{"formula": "tetragonal CaAg2GeSi(100) surface", "sg": "I4mm, #107", "case": "4.3 Å thick layer", "xc": "LDA", "remark": "doubtful: it includes the strain energy of another functional's geometry", "surface formation energy [J/m2]": 1.14}
{"formula": "Sc4Zn", "sg": "I4/mmm", "case": "Li substituting for Zn, 1 in 5", "xc": "HSE06", "substitution energy [eV]": 1.02}